Simulation summary

AlGeO₃ in P3̄1m (temperature: 300) was studied in HSE06, where its lattice thermal conductivity along c at 300 K by the Boltzmann equation in HSE06 equals 33.10 W/(m K) and its rise in the lattice thermal conductivity in HSE06 at 300 K with one isotope of each element equals 3.8 %.
Within HSE06, Al2Ta6O11 in P-3m1 (temperature: 300) is found to have a lattice thermal conductivity along c at 300 K by the Boltzmann equation in HSE06 of 18.16 W/(m K).
Within HSE06, InGa₂P₃ in I4̄m2 (temperature: 300) is found to have a lattice thermal conductivity along c at 300 K by the Boltzmann equation in HSE06 of 38.85 W/(m K).
LaAuSn in F4̄3m (temperature: 300) was studied in HSE06, where its lattice thermal conductivity along c at 300 K by the Boltzmann equation in HSE06 equals 3.06 W/(m K).
Within HSE06, LuCuO₂ in R3̄m (temperature: 300) is found to have a lattice thermal conductivity along c at 300 K by the Boltzmann equation in HSE06 of 34.63 W/(m K).
Within HSE06, YWN₃ in Pnma (temperature: 300) is found to have a lattice thermal conductivity along c at 300 K by the Boltzmann equation in HSE06 of 4.29 W/(m K).
Within HSE06, zinc-blende gallium(III) nitride (temperature: 300, grain: 20) is found to have a lattice thermal conductivity along c at 300 K by the Boltzmann equation in HSE06 of 226.45 W/(m K). In experiments on GaN (P63mc), the thermal conductivity is 2 W/(cm K), or 200 W/(m K) (single crystal, 1e+18 carriers per cm³, along c, 298 K, n-type, laser flash).
Within HSE06, KCaCrO4F in P21/c (temperature: 300) is found to have a lattice thermal conductivity along c at 300 K by the Boltzmann equation in HSE06 of 1.00 W/(m K).
Within HSE06, RbBaSnNbO₆ in F4̄3m (temperature: 300) is found to have a lattice thermal conductivity along c at 300 K by the Boltzmann equation in HSE06 of 8.50 W/(m K).
K₂NiO₂ in Immm (temperature: 300) was studied in HSE06, where its lattice thermal conductivity along c at 300 K by the Boltzmann equation in HSE06 equals 17.20 W/(m K).
Within HSE06, Cs₂I₄O₁₁ in P2₁ (temperature: 300) is found to have a lattice thermal conductivity along c at 300 K by the Boltzmann equation in HSE06 of 0.62 W/(m K).
Within HSE06, ZnGa₂GeN₄ in I4̄2m (temperature: 300, grain: 20) is found to have a lattice thermal conductivity along c at 300 K by the Boltzmann equation in HSE06 of 92.76 W/(m K).